Computed values

Compound  Symmetry  System  Functional  Remark  Result
SiGe2C  P-4m2, No. 115  uniaxial [100] strain of +1%  GFN1-xTB (tight binding)  without LO-TO splitting  highest optical phonon frequency at Γ 453 1/cm
orthorhombic zinc germanium nitride  Pna2_1, No. 33  -  MACE-MPA-0 (machine-learned potential)  -  total energy with respect to the P21/c structure -63.31 meV per atom